Within DFT (PBE), ordered Ge$_{0.5}$Si$_{0.5}$O$_2$ (Cmmm, #65) is found to have a mean clamped-ion dielectric constant of 3.860.